Calculated properties

r²SCAN predicts that Y3W2SbO12 in P2 has a net magnetic moment of 0.00 μB/atom. r²SCAN predicts that orthorhombic Pt5Ga2 in Ibam has a volume of 15.2 Å³/atom. r²SCAN predicts that orthorhombic W7Re2B4C7 in Pmm2 has a formation energy of -0.24 eV/atom. r²SCAN predicts that orthorhombic LiYO2 in Pnma has a net magnetic moment of 0.00 μB/atom. r²SCAN predicts that orthorhombic AgHF2 in Amm2 has a density of 4.71 g/cm³ and a cohesive energy of 3.13 eV/atom. HSE06 predicts that Gd7TiV7SiO32 in Fmm2 has a calculated band gap of 3.98 eV. the study of adsorption in HSE06 (starting from r2SCAN's structures) predicts that the orthorhombic ScNiC2 (111) surface in Amm2 has an adsorption energy of H by HSE06 of -1.49 eV. r²SCAN predicts that cubic MgMo3C3 in Pm-3m has a bulk modulus of 274 GPa.